[rev-vdW-DF2] adsorbate layer of NH₂ on Ni₂Al₃(10-11) with Al termination, slab cell with a surface area of 1.21 nm² (remark: not checked against measurements; the surface itself rearranges; at best metastable in rev-vdW-DF2; may be far too high, as forms that rebuild the surface were set aside): E_form per adsorbate (mean, 14.1 nm⁻², reference states NH₃(g), H₂(g)) = -0.50 eV
[r2SCAN+rVV10//rev-vdW-DF2] atomic P adlayer on the Al/Cu-terminated θ-CuAl₂(101) surface, slab cell with a surface area of 1.41 nm² (remark: not checked against measurements; the surface itself rearranges; may be far too high, as forms that rebuild the surface were set aside): E_form per adsorbate (mean, 10.7 nm⁻², reference states PH₃(g), H₂(g)) = -0.63 eV, E_form per adsorbate (mean, 12.8 nm⁻², reference states PH₃(g), H₂(g)) = -0.54 eV
[rev-vdW-DF2] atomic chlorine adsorbed as a layer on Rh(100), slab cell with a surface area of 1.16 nm²: mean formation energy per adsorbate at 0.9 per nm², against Cl₂(g) = -2.42 eV, mean formation energy per adsorbate at 3.4 per nm², against Cl₂(g) = -2.39 eV, mean formation energy per adsorbate at 5.2 per nm², against Cl₂(g) = -2.27 eV, mean formation energy per adsorbate at 6.9 per nm², against Cl₂(g) = -2.17 eV, mean formation energy per adsorbate at 7.7 per nm², against Cl₂(g) = -2.05 eV, mean formation energy per adsorbate at 8.6 per nm², against Cl₂(g) = -1.95 eV
[RPBE//rev-vdW-DF2] D0₂₃-ZrAl₃(110) (Al-terminated) with an adlayer of H atoms, slab cell with a surface area of 1.47 nm² (remark: not checked against measurements; lies above a mixture of thinner and denser layers in rev-vdW-DF2): mean formation energy per adsorbate at 10.2 per nm², against H₂(g) = -0.01 eV, mean formation energy per adsorbate at 14.3 per nm², against H₂(g) = 0.04 eV, mean formation energy per adsorbate at 16.3 per nm², against H₂(g) = 0.06 eV
[rev-vdW-DF2] CN adlayer on the Al/Ru-terminated RuAl(110) surface, slab cell with a surface area of 1.01 nm² (remark: not checked against measurements): adsorbate formation energy, averaged over all adsorbates at 1.0/nm², with respect to CH₄(g), NH₃(g) and H₂(g) = 1.73 eV, adsorbate formation energy, averaged over all adsorbates at 3.0/nm², with respect to CH₄(g), NH₃(g) and H₂(g) = 1.78 eV, adsorbate formation energy, averaged over all adsorbates at 3.9/nm², with respect to CH₄(g), NH₃(g) and H₂(g) = 1.77 eV, adsorbate formation energy, averaged over all adsorbates at 5.9/nm², with respect to CH₄(g), NH₃(g) and H₂(g) = 1.87 eV, adsorbate formation energy, averaged over all adsorbates at 7.9/nm², with respect to CH₄(g), NH₃(g) and H₂(g) = 1.93 eV, adsorbate formation energy, averaged over all adsorbates at 9.9/nm², with respect to CH₄(g), NH₃(g) and H₂(g) = 2.36 eV
[optB88-vdW//rev-vdW-DF2] an adlayer of N(CH3)2 on Al/Cu-terminated η2-CuAl(001) (axes b < c < a), 1.23 nm² cell (remark: not checked against measurements; the surface itself rearranges; may be far too high, as forms that rebuild the surface were set aside): adsorbate formation energy, averaged over all adsorbates at 6.5/nm², with respect to CH₄(g), NH₃(g) and H₂(g) = 1.55 eV